Crystal; Space group; Method; Remark; Formation enthalpy [eV per atom]; expt.
Zr4TiZn; P4/mmm, #123; DFT-PBEsol; -; -0.06; -
CoNiGeSi3; R3m, #160; DFT-PBEsol; -; -0.46; -
Ti2TaNbGe2; P-4m2, #115; PET-MAD-S 1.6 (machine-learned potential); -; -0.54; -
CaSnS2; P4/mmm, #123; PET-OMAD-S (machine-learned potential); -; -1.34; -
InGaBAlP4; Pm; PET-OMat-S (machine-learned potential); -; -0.20; -
Ag2CaGeCl6; R3, #146; MACE-MPA-0 (machine-learned potential); -; -1.24; -
AgRhS2; R-3m; DFT-r2SCAN; -; -0.49; -
Cr2Pt3; I4/mmm, #139; OFR2; doubtful; -0.18; -
TiTa2Ru3; P4/mmm, #123; DFT (LDA); doubtful: it includes the strain energy of another functional's geometry; -0.41; -
MgZn5Se4Te2; P31m, #157; DFT-PBEsol; -; -0.65; -
PbNbP2O8; C2/m, #12; optB86b-vdW; doubtful: it includes the strain energy of another functional's geometry; -2.28; -
stannite-type Cu2CdSiTe4; -; DFT-r2SCAN; -; -0.24; -
ordered Hg0.75Zn0.25S; R3m, #160; DFT-HSE06; -; -0.41; -
InSbF6; C2/m, #12; DFT-PBEsol; -; -2.36; -
Al4BSb5; Imm2; N12; doubtful: it includes the strain energy of another functional's geometry; 0.13; -
VB2; R-3m, #166; DFT-PBEsol; -; -0.68; VB2 (P6/mmm): formation enthalpy -203.67 kJ/mol (298 K)